Simulation summary

P at the Σ11 (113)[1-10] symmetric tilt grain boundary of fcc Ir (0.86 nm² per solute atom) was studied in DFT-PBEsol (remark: only its sign in r2SCAN was checked against measurements), where its Rice-Wang change in work of separation per solute atom, solute left in its as-cleaved position (negative if embrittling) equals -1.73 eV.
hydrogen interstitial at the coincident-site interface joining NiAl(110) to the Si-terminated 3C-SiC(111) face (A = 1.16 nm² per solute, coincidence lattice of 10:14 surface meshes, azimuthal rotation 10.9°, SiC strained by 1.4% and -0.6%) was studied in RPBE (remark: the same calculation in r2SCAN missed its lab check; an idealized interface, with no sites tried inside the SiC), where its Rice-Wang change in work of separation per solute atom, solute on the NiAl fracture surface (negative if embrittling) equals -0.49 eV.
the Σ5 (310)[001] symmetric tilt coincidence-site-lattice boundary in CsCl-type RuAl with Zn occupying the Ru site (0.84 nm² per solute atom) was studied in DFT-PBEsol (remark: not checked against measurements), where its Rice-Wang change in work of separation per solute atom, solute at its most stable site on either fracture surface (negative if embrittling) equals -1.14 eV.
interfacial N in the Mo(110)/Si3N4(0001) coincidence interface (beta polymorph of Si3N4) (A = 1.05 nm² per solute, coincidence lattice of 15:2 surface meshes, azimuthal rotation 19.5°, Si3N4 strained by 3.6% and 1.5%) was studied in RPBE (remark: the same calculation in r2SCAN missed its lab check; an idealized interface, with no sites tried inside the Si3N4; the fracture surfaces are metastable; includes a transfer of charge that parted faces wouldn't have), where its Rice-Wang change in work of separation per solute atom, solute on the Si3N4 fracture surface (negative if embrittling) equals 1.90 eV.
Within DFT (r2SCAN), C solute at the Ru(0001)∥bcc-Ta(110) CSL interface (1 solute per 0.76 nm², 6:5 surface unit cell match, twist angle 19.5°, Ta strain 0.2% and -1.8%) (remark: this method missed its lab check; an idealized interface, with no sites tried inside the Ta; the conductor would break within itself first) is found to have a Rice-Wang embrittlement energy per solute atom, signed negative for embrittlers and positive for cohesion enhancers, solute ending up on the Ru fracture surface of 0.12 eV and a change in work of separation per unit area (solute on the Ru fracture surface) of 0.03 J/m².
interstitial N at the coincidence interface of Al-terminated θ-CuAl2(001) with Ti(0001) (one solute atom per 1.08 nm², matched at 3:15 surface cells, rotated by 15°, Ti strained by 0.1% and -3.6%) was studied in DFT-PBEsol (remark: the same calculation in r2SCAN missed its lab check; an idealized interface, with no sites tried inside the Ti; the partner has distorted; the interface was relaxed in a higher electronic state; the conductor would break within itself first), where its Rice-Wang change in work of separation per solute atom, solute on the CuAl2 fracture surface (negative if embrittling) equals 2.00 eV.
Si solute at the Rh(111)∥bcc-Ta(110) CSL interface (1 solute per 0.75 nm², 6:5 surface unit cell match, twist angle 19.5°, Ta strain -0.4% and -2.4%) was studied in RPBE (remark: the same calculation in r2SCAN missed its lab check; an idealized interface, with no sites tried inside the Ta; the conductor would break within itself first), where its Rice-Wang embrittlement energy per solute atom, signed negative for embrittlers and positive for cohesion enhancers, solute ending up on the Ta fracture surface equals 0.76 eV.
Within RPBE, C segregated to the coincidence interface between Cu(111) and Ti(0001) (1 solute per 0.66 nm², 4:3 surface unit cell match, twist angle 30°, Ti strain -0.6% and -0.6%) (remark: the same calculation in r2SCAN missed its lab check; an idealized interface, with no sites tried inside the Ti; a lower, rearranged form isn't counted; the conductor would break within itself first) is found to have a Rice-Wang embrittlement energy per solute atom, signed negative for embrittlers and positive for cohesion enhancers, solute ending up on the Ti fracture surface of -0.82 eV.
Within RPBE, Si solute atom at the [001] symmetric tilt Σ5 (210) grain boundary in face-centred cubic Rh (0.81 nm² per solute atom) (remark: only its sign in r2SCAN was checked against measurements) is found to have a Rice-Wang change in work of separation per solute atom, solute left in its as-cleaved position (negative if embrittling) of 0.26 eV.
the fcc Cu Σ13 (510)[001] symmetric tilt grain boundary containing Co (0.98 nm² per solute atom) was studied in DFT-PBEsol (remark: only its sign in r2SCAN was checked against measurements), where its Rice-Wang change in work of separation per solute atom, solute left in its as-cleaved position (negative if embrittling) equals 0.25 eV.
Ni at the Σ7 (321)[-111] symmetric tilt grain boundary in bcc W (one solute atom per 0.94 nm²) was studied in RPBE (remark: only its sign in r2SCAN was checked against measurements), where its Rice-Wang change in work of separation per solute atom, solute at its most stable site on either fracture surface (negative if embrittling) equals -0.31 eV.
interstitial carbon at the Σ = 11 (113)[1-10] symmetrical tilt grain boundary in fluorite-type CoSi2 (0.94 nm² per solute atom) was studied in DFT-PBEsol (remark: not checked against measurements; the fracture surfaces are metastable), where its Rice-Wang change in work of separation per solute atom, solute left in its as-cleaved position (negative if embrittling) equals 0.38 eV.
Cl_Ni substitutional defect at the coincidence-site interface of NiAl(110) and Ta-terminated WC-structured TaN(0001) (A = 1.51 nm² per solute, coincidence lattice of 13:20 surface meshes, azimuthal rotation 16.1°, TaN strained by 1.5% and -0.6%) was studied in RPBE (remark: the same calculation in r2SCAN missed its lab check; an idealized interface, with no sites tried inside the TaN; the conductor would break within itself first), where its Rice-Wang change in work of separation per solute atom, solute on the TaN fracture surface (negative if embrittling) equals -4.40 eV.
Within DFT-PBEsol, interstitial O at the coincidence interface of C54 TiSi2(001) with Si-terminated 3C-SiC(111) (area per solute 0.59 nm², commensurate at 3:7 surface cells, twist angle of 10.7°, in-plane strains of 1.6% and 1% in SiC, lattice axes labelled a < b < c) (remark: the same calculation in r2SCAN missed its lab check; an idealized interface, with no sites tried inside the SiC; includes a transfer of charge that parted faces wouldn't have) is found to have a Rice-Wang change in work of separation per solute atom, solute on the SiC fracture surface (negative if embrittling) of -0.73 eV.
Ti at the coincidence interface of Mo(110) with bcc Ta(110) (one solute atom per 0.63 nm², matched at 9:8 surface cells, rotated by 19.5°, Ta strained by 1.1% and 1.1%) was studied in DFT (r2SCAN) (remark: this method missed its lab check; an idealized interface, with no sites tried inside the Ta; an atom of the conductor has entered the other material), where its Rice-Wang embrittlement energy per solute atom, signed negative for embrittlers and positive for cohesion enhancers, solute ending up on the Mo fracture surface equals -0.24 eV and its change in work of separation per unit area (solute on the Mo fracture surface) equals -0.06 J/m².
Ti-doped Σ5 (210)[001] symmetric tilt grain boundary of bcc Mo (0.89 nm² per solute atom) was studied in DFT-PBEsol (remark: only its sign in r2SCAN was checked against measurements), where its Rice-Wang change in work of separation per solute atom, solute at its most stable site on either fracture surface (negative if embrittling) equals -0.35 eV.
Pt at the coincidence interface of Cu(111) with bcc Ta(110) (one solute atom per 0.78 nm², matched at 14:10 surface cells, rotated by 10.2°, Ta strained by 3.1% and -2.7%) was studied in DFT-PBEsol (remark: the same calculation in r2SCAN missed its lab check; an idealized interface, with no sites tried inside the Ta; the conductor would break within itself first), where its Rice-Wang embrittlement energy per solute atom, signed negative for embrittlers and positive for cohesion enhancers, solute ending up on the Ta fracture surface equals -0.06 eV.
Within DFT (r2SCAN), titanium substituted for silicon at the (011) twin boundary in MnP-structured NiSi (0.66 nm² per solute atom) (remark: not checked against measurements) is found to have a Rice-Wang change in work of separation per solute atom, solute at its most stable site on either fracture surface (negative if embrittling) of -0.21 eV, a change in work of separation per area, solute in the most favourable surface site on either side of the fracture of -0.05 J/m² and a fracture-surface segregation energy, lowest over the sites of both surfaces, relative to substitutional solute in bulk NiSi (negative = attractive) of -0.16 eV.
Within RPBE, Mg-doped Σ3 (112)[1-10] symmetric tilt grain boundary of fcc Al (0.78 nm² per solute atom) (remark: only its sign in r2SCAN was checked against measurements) is found to have a Rice-Wang change in work of separation per solute atom, solute left in its as-cleaved position (negative if embrittling) of 0.01 eV.
Within DFT-PBEsol, interfacial H in the Mo(110)/N-TiN(111) coincidence interface (N-terminated TiN) (A = 0.98 nm² per solute, coincidence lattice of 14:13 surface meshes, azimuthal rotation 0.8°, TiN strained by 0.2% and -2.7%) (remark: the same calculation in r2SCAN missed its lab check; an idealized interface, with no sites tried inside the TiN; the fracture surfaces are metastable) is found to have a Rice-Wang embrittlement energy per solute atom, signed negative for embrittlers and positive for cohesion enhancers, solute ending up on the Mo fracture surface of -0.71 eV.
Within RPBE, interstitial F at the coincidence interface of tetragonal MoSi2(110) with Ti(0001) (1 solute per 0.71 nm², 4:9 surface unit cell match, twist angle 0.1°, Ti strain 2.8% and 2.5%) (remark: the same calculation in r2SCAN missed its lab check; an idealized interface, with no sites tried inside the Ti; the conductor would break within itself first) is found to have a Rice-Wang embrittlement energy per solute atom, signed negative for embrittlers and positive for cohesion enhancers, solute ending up on the Ti fracture surface of -2.40 eV.
Mn at the coincidence interface of Rh(111) with cubic (3C) SiC(111) terminated by Si (A = 0.75 nm² per solute, coincidence lattice of 4:3 surface meshes, azimuthal rotation 30°, SiC strained by 0.7% and 0.7%) was studied in DFT-PBEsol (remark: the same calculation in r2SCAN missed its lab check; an idealized interface, with no sites tried inside the SiC; the conductor would break within itself first), where its Rice-Wang embrittlement energy per solute atom, signed negative for embrittlers and positive for cohesion enhancers, solute ending up on the Rh fracture surface equals -0.02 eV.
Within DFT-PBEsol, P_Sc substitutional defect at the coincidence-site interface of Al3Sc(111) and N-terminated WC-structured TaN(0001) (A = 0.87 nm² per solute, coincidence lattice of 1:4 surface meshes, azimuthal rotation 0°, TaN strained by -1.6% and -1.6%) (remark: the same calculation in r2SCAN missed its lab check; an idealized interface, with no sites tried inside the TaN; the conductor would break within itself first; the fracture surfaces are metastable) is found to have a Rice-Wang change in work of separation per solute atom, solute on the Al3Sc fracture surface (negative if embrittling) of -0.33 eV.
Within DFT-PBEsol, NiAl (CsCl prototype), Σ3 (112)[1-10] symmetric tilt grain boundary, Mg on Ni site (0.80 nm² per solute atom) (remark: not checked against measurements) is found to have a Rice-Wang change in work of separation per solute atom, solute at its most stable site on either fracture surface (negative if embrittling) of -1.97 eV.
Within DFT (r2SCAN), oxygen at the (11-22)[1-100] symmetric tilt grain boundary in hcp ruthenium (0.95 nm² per solute atom) (remark: only its sign was checked against measurements; the host has moments that may be an artifact) is found to have a Rice-Wang change in work of separation per solute atom, solute at its most stable site on either fracture surface (negative if embrittling) of -3.61 eV and a change in work of separation per area, solute in the most favourable surface site on either side of the fracture of -0.61 J/m².
interfacial H in the Ru(0001)/Ti-TiN(111) coincidence interface (Ti-terminated TiN) (A = 1.01 nm² per solute, coincidence lattice of 16:13 surface meshes, azimuthal rotation 13.9°, TiN strained by 0.3% and 0.3%) was studied in DFT-PBEsol (remark: the same calculation in r2SCAN missed its lab check; an idealized interface, with no sites tried inside the TiN; the conductor would break within itself first), where its Rice-Wang embrittlement energy per solute atom, signed negative for embrittlers and positive for cohesion enhancers, solute ending up on the Ru fracture surface equals -0.42 eV.
Cl substituting for Al at the metastable form of the coincidence interface of Al3Sc(111) with N-terminated wurtzite AlN(000-1) (one solute atom per 1.16 nm², matched at 4:13 surface cells, rotated by 13.9°, AlN strained by 3.2% and 3.2%) was studied in DFT (r2SCAN) (remark: this method missed its lab check; an idealized interface, with no sites tried inside the AlN; the clean interface may be only metastable; the fracture surfaces are metastable; the conductor would break within itself first), where its Rice-Wang change in work of separation per solute atom, solute on the Al3Sc fracture surface (negative if embrittling) equals -2.29 eV and its ΔW_sep/A, solute on the Al3Sc fracture surface equals -0.32 J/m².
Ni solute atom at the [001] symmetric tilt Σ5 (310) grain boundary in face-centred cubic Ag (1.07 nm² per solute atom) was studied in RPBE (remark: only its sign in r2SCAN was checked against measurements), where its Rice-Wang change in work of separation per solute atom, solute left in its as-cleaved position (negative if embrittling) equals 0.68 eV.
interstitial F at the coincidence interface of Al-terminated θ-CuAl2(001) with two sheets of graphene (one solute atom per 1.08 nm², matched at 3:20 surface cells, rotated by 15°, graphene strained by 3.5% and -0.4%) was studied in r2SCAN+rVV10 (remark: the same calculation in r2SCAN missed its lab check; an idealized interface, with no sites tried inside the graphene), where its Rice-Wang work-of-separation change ΔW_sep per segregated atom ending up on the exposed graphene (positive if strengthening) equals 3.63 eV and its change in the work of separation per area (solute on the graphene fracture surface) equals 0.54 J/m².
interstitial C at the coincidence interface of tetragonal MoSi2(110) with Si-terminated 3C-SiC(111) (one solute atom per 0.71 nm², matched at 4:9 surface cells, rotated by 0.1°, SiC strained by -2% and -2.3%) was studied in RPBE (remark: the same calculation in r2SCAN missed its lab check; an idealized interface, with no sites tried inside the SiC; includes a transfer of charge that parted faces wouldn't have), where its Rice-Wang change in work of separation per solute atom, solute on the SiC fracture surface (negative if embrittling) equals 0.06 eV.
O at the Ir/TaN coincidence phase boundary, (111) plane of Ir against the N-terminated (0001) plane of WC-type TaN (A = 1.02 nm² per solute, coincidence lattice of 16:13 surface meshes, azimuthal rotation 13.9°, TaN strained by 2.7% and 2.7%) was studied in DFT (r2SCAN) (remark: this method missed its lab check; an idealized interface, with no sites tried inside the TaN; the fracture surfaces are metastable; the host has moments that may be an artifact), where its Rice-Wang embrittlement energy per solute atom, signed negative for embrittlers and positive for cohesion enhancers, solute ending up on the Ir fracture surface equals -1.81 eV and its change in work of separation per unit area (solute on the Ir fracture surface) equals -0.28 J/m².
Within DFT (r2SCAN), S segregated to the coincidence interface between Rh(111) and Ti(0001) (1 solute per 1.00 nm², 16:13 surface unit cell match, twist angle 13.9°, Ti strain 1.6% and 1.6%) (remark: this method missed its lab check; an idealized interface, with no sites tried inside the Ti; a lower, rearranged form isn't counted; the conductor would break within itself first) is found to have a Rice-Wang embrittlement energy per solute atom, signed negative for embrittlers and positive for cohesion enhancers, solute ending up on the Ti fracture surface of -3.43 eV and a change in work of separation per unit area (solute on the Ti fracture surface) of -0.55 J/m².